Computed values

[MACE-MPA-0 (machine-learned potential)] ordered MgS₀.₆Se₀.₄ (R3m) (remark: without LO-TO splitting): top zone-centre optical mode = 385 cm-1
[GGA-PBE] La₂ScAl₃O₉ (Cmmm): average volume per atom = 11 Å3/atom
[vdW-DF-C09] Ca₂Fe₂OS₂F₂ (I4/mmm): average volume per atom = 14 Å3/atom
[Stillinger-Weber (force field)] Zn2SeTe (Pm): G_H = 31.62 GPa, polycrystalline Young's modulus (Hill) = 83.14 GPa, ν_H = 0.315, v_L (polycrystal) = 4.623 km/s, polycrystalline transverse sound velocity = 2.404 km/s, Debye temperature (elastic) = 271.8 K
[GGA-PBE] GeSi3O8 (P3): calculated band-gap energy = 4.8 eV
[PBE+D3(BJ)] ordered In₀.₇₅Ga₀.₂₅Te₀.₃₇₅Se₀.₆₂₅ (Pm), (001) in-plane biaxial strain of +2%: average volume per atom = 31 Å3/atom
[GGA-PBE] ordered MgS₀.₄Se₀.₆ (I4̄m2) (remark: doubtful): hole conductivity effective mass (directional harmonic mean) = 0.612 mₑ
[rSCAN] Co₂AsI, atomically thin sheet (remark: doubtful): WF = 4.6 eV
[GGA-PBEsol] MnFe₃ (P2/m): lattice parameter a = 2.389 angstrom, b-axis lattice constant = 3.942 angstrom, cell parameter along the c axis = 4.625 angstrom, calculated density = 8.610 g cm⁻³, average nearest-neighbor distance ⟨d_NN⟩ = 2.389 angstrom, angle between the a and c axes of the conventional cell = 99.92 deg
[DFT-LDA] Co₂Pt₃Ni (C2/m): magnetic moment per atom = 0.9 μB/atom
[PW91] Cs₂MoTlF₆ (Fm3̄m): magnetic moment per atom = 0.3 μB/atom
[rVV10] PbBeS₂ (P6̄m2): CBM effective mass = 1.20 mₑ
[GGA-PBE] zirconium(IV) oxide (P4₂/nmc), (001) in-plane biaxial strain of -1.5%: calculated band-gap energy = 4.2 eV; vs measured: unstrained ZrO2 (tetragonal, P42/nmc): band gap = 5.8 eV
[r²SCAN] Sr₃ZrHfTiO₉ (Amm2): hole conductivity effective mass (directional harmonic mean) = 1.427 mₑ
[GGA-PBE] wurtzite aluminium antimonide: ΔH_f = -0.2 eV atom⁻¹; vs measured: AlSb (F-43m): formation enthalpy = -50.2 kJ/mol
[GGA-PBEsol] VCrI₆, atomically thin sheet: average nearest-neighbor distance ⟨d_NN⟩ = 2.694 angstrom, geometric thickness (center to center of the outermost atoms) = 3.106 angstrom, lattice parameter a = 6.844 angstrom, mean distance d_avg of the 2 nearest atoms from the I site = 2.703 angstrom
[GGA-PBEsol] As₃N₅ (Imm2), (100) in-plane biaxial strain of -2.4%: hole conductivity effective mass (directional harmonic mean) = 1.304 mₑ, elastic strain energy = 7.243 meV atom⁻¹, mean in-plane stress σ_∥ (positive = tensile) = -4.304 GPa
[PBE+D3(BJ)] ordered TaMoSe₂.₅Te₁.₅ (P3m1) (remark: doubtful): magnetic moment per atom = 0.1 μB/atom
[PET-OMat-S (machine-learned potential)] MoNbN (P3m1): bulk modulus B = 224 GPa
[PET-OMat-S (machine-learned potential)] tantalum monoarsenide (I4₁md), (001) in-plane biaxial strain of +0.8%: average volume per atom = 18 Å3/atom
[GGA-PBE] ordered Ga₀.₅Al₀.₅Sb (P4̄m2), (001) in-plane biaxial strain of -3%: softest optical mode frequency at q = 0 (negative if unstable) = 55.48 cm-1
[GGA-PBEsol] gold(I) phosphide (P3̄m1): calculated density = 14.59 g cm⁻³, average nearest-neighbor distance ⟨d_NN⟩ = 2.597 angstrom, lattice parameter a = 4.292 angstrom, cell parameter along the c axis = 8.870 angstrom, first-shell ⟨d⟩ at the Au site = 2.998 angstrom
[rev-vdW-DF2] ordered MoS₀.₂₅Se₀.₂₅Te₁.₅ (Pm), under uniaxial strain of -1.5% in the [010] direction: CBM effective mass = 0.53 mₑ
[PBE+D3(BJ)] elemental selenium (P3₁21), +2% [0001] uniaxial strain, lateral dimensions fixed (remark: without LO-TO splitting): top zone-centre optical mode = 198 cm-1; vs measured: unstrained Se (trigonal selenium, P3121): highest zone-centre phonon = 237 cm⁻¹ (single crystal, A1, Raman)